DFT results

Calculations on the yttrium aluminum indium nitride YAlIn<sub>2</sub>N<sub>4</sub> in R-3m with TPSS (remark: doubtful: it includes the strain energy of another functional's geometry) yield a ΔE<sub>mix</sub> vs. R-3m YIn<sub>3</sub>N<sub>4</sub> and R-3m YAl<sub>3</sub>N<sub>4</sub> of 74.61 meV per atom.